compound, case, method, remark, spread (standard deviation) of initial-state 1s core-level shifts among nitrogen atoms [eV]
monoclinic HfO₂(001) slab contacted on both sides by TiN(111), mean line of the regular N atoms inside the electrode in a stack, PBEsol on r2SCAN geometries, one small model of the interface, 0.04
a-HfO₂ and a-SiO₂ between two TiN(001) electrodes (+1.7 O/nm²), mean line of the regular N atoms inside the electrode in a stack, PBEsol on r2SCAN geometries, one small model of the interface, 0.04
Si3N4 on the polar faces of Al0.25Ga0.75N, mean line of the regular N atoms inside the amorphous Si3N4 in a stack, PBEsol on HSE06 geometries, one small model of the interface, 0.32
h-BN on monolayer MoS2, mean line of the regular N atoms inside the h-BN in a stack, PBEsol on HSE06+D3(BJ) geometries, one small model of the interface, 0.00
amorphous SiO₂ capacitor with TaN(001) electrodes and 4.0 excess O atoms per nm², mean line of the regular N atoms inside the electrode in a stack, PBEsol on r2SCAN geometries, one small model of the interface, 0.08